First-principles data

Within HISS, Mn3Sn (P63/mmc, No. 194) (+3.6% shear strain between [0001] and [1-100]) is found to have a calculated band gap of 0.00 eV. Within LDA, ScMnFe2C (P4/mmm, No. 123) (remark: doubtful) is found to have a volume of 10.6 Å³ per atom. Within MN12-SX, Al6Si5 (R-3c, No. 167) (-1% uniaxial strain along [0001]) is found to have a calculated smallest direct gap of 1.392 eV and a hole mass (harmonic mean over directions) of 0.387 m_e. SrO2 (C2/c, No. 15) (+0.75% shear strain between [010] and [001]) was studied in M06-SX, where its calculated band gap equals 5.57 eV. Ta6W5Mo (Immm, No. 71) was studied in PBEsol, where its density of states within about 0.4 eV of the Fermi level equals 0.732 states/eV per atom, its shear modulus (Hill average) equals 79.24 GPa, its Young's modulus (Hill average) equals 215.8 GPa, its Poisson's ratio (Hill average) equals 0.362, its longitudinal speed of sound in a polycrystal equals 4.552 km/s and its transverse speed of sound in a polycrystal equals 2.119 km/s. Na2Li2TiS2O2 (C2/m, No. 12) was studied in r2SCAN, where its volume equals 13.8 Å³ per atom. Within GW (G₀W₀@HSE06), PbHgSSe (P3m1, No. 156) is found to have a calculated band gap of 1.18 eV. COS (R3m, No. 160) (+2% biaxial strain in the (10-10) plane) was studied in HSE06+D3, where its volume equals 23.5 Å³ per atom.